Simulation summary

Calculations on MgZn3O4 in P3m1 (-2.4% biaxial strain in the (11-20) plane) with rigid-ion Morse (force field) yield an energy relative to the unstrained cell of 5.202 meV/atom and a mean in-plane stress, positive in tension of -2.671 GPa.
With PET-OMAD-S (machine-learned potential), we obtain for monoclinic Ti3ZrO8 in No. 10 (-3% equibiaxial strain in (100)) an energy relative to the unstrained cell of 18.71 meV/atom and a mean in-plane stress, positive in tension of -9.056 GPa.
With EAM (force field), we obtain for tetragonal AlNi6Pd in No. 123 (+1.6% biaxial strain in (001), no Poisson relaxation) an energy relative to the unstrained cell of 4.977 meV/atom and a mean in-plane stress, positive in tension of 3.776 GPa.
Calculations on tetragonal lead titanate in No. 99 (under uniaxial strain of +3% in the [100] direction, other dimensions fixed) with PET-OMAD-S (machine-learned potential) yield an energy relative to the unstrained cell of 7.514 meV/atom and a uniaxial stress, positive in tension of 6.078 GPa.